Simulation summary

According to DFT-LDA, SrCaSe₄ (C2, monoclinic) has a ΔE_mix vs. C2/c SrSe₂ and C2/c CaSe₂ of 1.456 meV/atom.